crystal; symmetry; case; functional; calculated band gap [eV]
Ti2HgBr4; C2/m; (010) surface, 3.4 Å film; MS0; 0.99